Simulation summary

When N at the O position paired with the H interstitial (N$_{O}$–H$_{i}$) in α-quartz germanium dioxide (q = 0) is calculated with r2SCAN (remark: such values missed their lab check), the mean initial-state Ge 2p binding energy shift of 2 atoms at 2.0 Å from the defect centre, relative to the pristine crystal is -0.15 eV, the initial-state O 1s core-level binding-energy shift relative to the perfect crystal (single atom 2.7 Å from the defect center, lower value of the 2 inequivalent sites at that distance) is -0.12 eV, the initial-state O 1s core-level shift (CLS, binding-energy scale) from pristine bulk for one atom in the shell 2.7 Å from the defect center, higher in value of the shell's 2 site classes is 0.18 eV, the ΔE$_B$(O 1s) w.r.t. perfect bulk (initial-state approx., 1 atom, 2.9 Å from defect center) is -0.14 eV, the ΔE$_B$(O 1s) w.r.t. perfect bulk (initial-state approx., 1 atom, 3.0 Å from defect center) is 0.00 eV and the initial-state O 1s core-level binding-energy shift relative to the perfect crystal (single atom 3.1 Å from the defect center, lower value of the 2 inequivalent sites at that distance) is -0.17 eV.